Calculated properties

ZrHfSrBaO6 in Pmmm / PBEsol (remark: doubtful: the cell and its end members may not have kept one structure) / ΔE_mix vs. P4/mmm Ba2HfZrO6 and P4/mmm Sr2HfZrO6 1.494 meV atom⁻¹